Computed values

[hybrid DFT (HSE06)] Hf3TiS5Se3, sheet: E_vac − E_VBM = 6.3 eV
[r²SCAN+D3(BJ)] monoclinic ordered GaSe0.75S0.25 (Cm, #8), free-standing 2D crystal, 1 layer (remark: doubtful): E_vac − E_VBM = 6.2 eV